## 4H-SiC (P63mc), C on Si's site next to Cl on C's site, 4H polytype, charge 0, spin 1/2, on the hexagonal site of C and the quasi-cubic site of Si, about Cs symmetry, nucleus: Si with 3 C at 1.83 Å, 1 Cl at 2.51 Å and 2 Si at 2.64 to 2.65 Å, with the most spin
DD-PBE0 on HSE06 geometries results
spin density integrated over the atom's Voronoi cell: 0.314 electrons

## HfO2 (Pca21), F on O's site next to Si on Hf's site, charge 0, spin 1/2, on the O site with 3 Hf at a mean 2.10 Å, about C1 symmetry, nucleus: Hf with 7 O at 2.02 to 2.26 Å, 3.39 Å from the atom with the most spin
DD-PBE0 on HSE06 geometries results
remark: this charge is never the stable one; the electron may be partly the host's own
spin density integrated over the atom's Voronoi cell: 0.009 electrons

## Si, Bi-S pair (Bi_{Si}–S_{Si}), charge 0, spin 1/2, about Cs symmetry, nucleus: Si with 4 Si at 2.34 to 2.36 Å, 5.82 Å from the atom with the most spin, mean of 2 alike
PBEsol on HSE06 geometries results
remark: probably depends on the cell's size
spin density integrated over the atom's Voronoi cell: 0.006 electrons

## HfZrO4 (Pc, No. 7), Ga-Si pair (Ga_{Hf}–Si_{Hf}), polar orthorhombic phase, Hf and Zr in alternate (001) planes, charge 0, spin 1/2, about C1 symmetry, nucleus: Zr with 7 O at 2.04 to 2.33 Å, 3.45 Å from the atom with the most spin
hybrid DFT (HSE06) results
remark: a lower, rearranged state exists
spin density integrated over the atom's Voronoi cell: -0.002 electrons
net s-electron spin within the atom's projector augmented-wave sphere: -0.001 electrons
integrated d spin density inside the atomic PAW sphere: -0.001 electrons